Calculations on a Hf atom (in Cl3Hf; bonded to 3 Cl, and to 3 O of the surface) of the adsorbed product of the step O-H* + HfCl4 → O-HfCl3* + HCl on α-quartz SiO2(10-10) with 7.6 vicinal silanols per nm² (coverage 0.76 per nm²) with PBEsol ΔSCF on r²SCAN+rVV10 geometries (remark: its lab check passed, but had no case like this; its calibration, in a metal, may not carry over; the product may have lower forms; less sure for a transition metal in a compound) yield a core-level Hf 4f7/2 binding energy (from the vacuum level of the adsorbate-free surface, calibrated to one measured line) of 22.77 eV.
Calculations on Hf on In's site in zinc-blende InP (F-43m) with r²SCAN+rVV10 with HSE06 band edges (remark: this method missed its lab check) yield a highest stable charge of 1 e and a lowest stable charge of 0.00 e.
Calculations on the reaction AlH3* + ScI3* → AlH3I* + ScI2* on Al/Sc-terminated Al3Sc(111) with harmonic transition-state theory on RPBE//rev-vdW-DF2 (remark: a pose with a barely broken bond is lower; the barrier may be too low, as DFT didn't follow the whole path) yield a log10 of the backward rate constant in s⁻¹ (300 °C, per site at unit coverages) of 10.8.
Calculations on polar orthorhombic (Pca21) ZrO2 with Sc on 6.25% of the cation sites and compensating vacancies on 1.56% of the O sites ((111) film at 0% biaxial strain, one quasi-random Zr30Sc2O63 cell, uniform polarization reversal through the tetragonal structure) with r2SCAN meta-GGA (remark: the same calculation in r2SCAN+rVV10 missed its lab check; real films switch at far lower fields) yield an intrinsic coercive field from the path's steepest slope (forward) of 8.7 MV/cm and an intrinsic coercive field from the path's steepest slope (backward) of 7.7 MV/cm.
With ωB97M-V//ωB97X-D3(BJ), we obtain for the gas-phase dissociation RuO4⁺ → RuO3⁺ + O (remark: not checked against measurements; unsure, as CCSD(T) disagrees; the double hybrid and the other functionals disagree; spin-contaminated) a dissociation energy at 0 K of 2.31 eV.
Calculations on MnP-type iridium monosilicide (r2SCAN structure, axes b < a < c) with r²SCAN + spin-orbit coupling + Boltzmann transport with a constant mean free path (remark: not checked against measurements; the lattice has imaginary phonons at 295 K in one or more functionals) yield a transverse orbital magnetoresistance Δρ/ρ (averaged over three axes, with field times mean free path at 100 T nm) of 0.98 %, a transverse orbital magnetoresistance Δρ/ρ (averaged over three axes, with field times mean free path at 1000 T nm) of 35 %, a longitudinal orbital magnetoresistance Δρ/ρ (averaged over three axes, with field times mean free path at 100 T nm) of 0.19 % and a longitudinal orbital magnetoresistance Δρ/ρ (averaged over three axes, with field times mean free path at 1000 T nm) of 8.4 %.
With ωB97M-V//r²SCAN+rVV10, we obtain for [Al(NMe2)3]2 adsorbed on hydroxylated α-Al2O3(0001), with 15.3 bridging OH per nm² (coverage 0.73 per nm², intact) (remark: not checked against measurements) an adsorption energy (negative if bound) of -1.13 eV.
With HISS, we obtain for regular In–O bond near the interface between amorphous In3GaZn2O8 and amorphous HfO2 on top of it (2.3 Å into the amorphous In3GaZn2O8 from interface 1, total charge 0, reaction: among the atoms of In-O + HF, a step that breaks O-H and forms O-H) (remark: one path at one site in one model; a more direct path may be much lower; not checked against measurements) an energy of the transition state relative to the neutral site alone and HF in the gas of 1.33 eV.